First-principles data

| crystal | symmetry | method | remark | highest-frequency Γ mode without LO–TO splitting [1/cm] |
|---|---|---|---|---|
| InGa3TeSe3 | P3m1 | MACE-MPA-0+D3(BJ) (machine-learned potential) | without LO-TO splitting | 271 |